Computed values

interstitial N2 molecule in a-InZnO with In:Zn = 1:3, charge 0, as an N2 molecule, with N bonded to In at 2.47 Å, and N bonded to Zn at 2.18 Å; r2SCAN (remark: a learned potential made the glass); d(N–N): 1.096 Å; wavenumber of the highest harmonic normal mode of the defect in a frozen host: 2352 cm⁻¹; average Bader effective charge of the N in question: -0.06 e
dissociation of adsorbed Al(C2H5)(CH3O) into adsorbed Al(C2H5) and CH3O on the Al-terminated (110) surface of D0₂₃ ZrAl3; RPBE//rev-vdW-DF2; Ea from the adsorbed reactant: 0.66 eV
4H-SiC, pair made of a Ga dopant on a Si site and an O interstitial defect (Ga_{Si}–O_{i}), 4H polytype, charge 0, spin 1/2, on the quasi-cubic site of Si, about Cs symmetry; DD-PBE0 on HSE06 geometries; net unpaired spin on all carbon atoms combined: 0.82 electrons; net unpaired spin on all gallium atoms combined: 0.01 electrons; net unpaired spin on all oxygen atoms combined: 0.10 electrons; net unpaired spin on all silicon atoms combined: 0.07 electrons
amorphous gallium-zinc oxide (1:5 Ga:Zn), O atom (neighbours Ga at 1.83 Å (which has 4 O), Zn at 1.90 Å (4 O), Zn at 2.09 Å (3 O); 2.58 Å from the defect) at an O vacancy with one H 2.1 Å away (charge -1; as H on metal; the missing O was bonded to 1 Ga and 2 Zn; the metals nearest to the vacant site are Ga at 1.4 Å, Zn at 1.7 Å, Zn at 1.7 Å, Zn at 2.9 Å and Ga at 3.2 Å); HSE06 on r²SCAN geometries (remark: such values missed their lab check; a learned potential made the glass; metals trap two of the electrons, and in HSE06 such forms are almost never as stable as charge +1); C_Q (e²qQ/h) of ¹⁷O: 4.43 MHz; quadrupolar asymmetry: 0.76
amorphous In-Ga-Zn oxide (In:Ga:Zn = 1:2:1), Ga atom (bonded to 5 O; 3.89 Å from the defect) at interstitial H (charge -1; as H on metal; nearest metals Ga at 1.7 Å, In at 2.1 Å, Zn at 3.5 Å, Ga at 3.6 Å and Ga at 3.8 Å); LAK on r²SCAN geometries (remark: such values missed their lab check; a learned potential made the glass; usually not the lowest form at this charge; includes a lasting rearrangement of the glass; the sign means little, as η is near 1); NQCC C_Q for Ga-71: -9.6 MHz
amorphous Co35Mo65 (a-Co35Mo65), melt-quenched, begun with parallel moments, atoms at rest; PBEsol + Kubo-Greenwood (remark: this method missed its lab check on glasses; a learned potential made the glass); spin-channel residual resistivity, parallel to the starting moments: 210 micro-ohm cm; spin-resolved residual resistivity, spin antiparallel to the initial moments: 210 micro-ohm cm
(2×1)-reconstructed Ge(100) carrying one I on every dimer atom, etch step Cl2(g) → Cl (on a further I) + Cl (on the site's own Ge), with none of the surface's bonds parted, and I-I formed (the first reaction of Cl2 near the Ge-Ge dimer bond of (*Ge)2(*GeI)GeI), 1.28 nm² cell; HSE06-D3(BJ)//r²SCAN+rVV10 (remark: not checked against measurements); adsorption energy before reaction (negative if bound): -0.26 eV; energy change from the separated reactants to the product: 0.36 eV
HfZrO4 (#7), pair made of a F dopant on an O site and a W dopant on a Hf site (F_{O}–W_{Hf}), polar orthorhombic phase, Hf and Zr in alternate (001) planes, charge 0, spin 3/2, on the O site with 2 Hf and 1 Zr at a mean 2.11 Å, about C1 symmetry, nucleus: O with 2 Zr at 2.12 to 2.25 Å, 1 W at 2.16 Å and 1 Hf at 2.23 Å, 2.16 Å from the atom with the most spin; HSE06; isotropic hyperfine interaction with the oxygen-17 nucleus: -2.64 MHz; axial component of the ¹⁷O hyperfine tensor, (A∥ − A_iso)/2: 1.67 MHz; oxygen-17 quadrupole coupling constant (QCC): -1.53 MHz; η_EFG: 0.69; ∫(ρ↑ − ρ↓) dV over the atom's Voronoi cell: 0.081 electrons; s-orbital spin population in the atom's PAW sphere: 0.001 electrons
OH-terminated anatase TiO2(001) (4.7 terminal OH nm⁻²), N atom (bonded to 2 C and Si, and to Ti of the surface) of intact adsorbed SiMe2(NMe2)2, coverage 0.78 per nm²; r²SCAN+rVV10 (remark: the real surface's full reconstruction is left out; at best metastable, as a reacted form is lower); N–C bond length: 1.49 Å; N–Si bond length: 1.83 Å; adsorbate–substrate bond distance d(N–Ti): 2.39 Å; height z (z = 0 at the top heavy atom of the adsorbate-free surface): 0.8 Å
cubic AlAs (#216), in biaxial tension in (100), equal strains in the plane, free along its normal; HSE06 on r²SCAN geometries (remark: not checked against measurements; a rough estimate, from a coarse k-mesh); estimated ideal biaxial strength σ_max at ε_peak(r2SCAN): 14.9 GPa
clean Ir(111), C atom (bonded to 3 H and C; C-C 1.51 Å; one of 2 alike) of intact adsorbed Ir(acac)3, coverage 0.63 per nm²; RPBE ΔSCF on r²SCAN+rVV10 geometries (remark: not checked against measurements); core-level C 1s binding-energy shift (relative to C bonded to 3 H and C in gaseous Ir(acac)3, after adding the adsorbate-free surface's work function): -0.77 eV
amorphous HfO2 on amorphous InGaZnO4, O atom (bonded to 2 Ga at 1.86 to 1.91 Å, 1 Zn at 1.93 Å and 1 In at 2.27 Å; 4.5 Å from the defect's centre; 4.8 Å into the amorphous InGaZnO4 from the interface) at an O vacancy with added 2 H (charge +2; 5.1 Å into the amorphous InGaZnO4 from the interface) in a stack; HSE06 (remark: one small model of the interface; includes a wider rearrangement of the stack; the passivant doesn't stay bonded at the defect); ground-state IAO charge of O: -0.92 e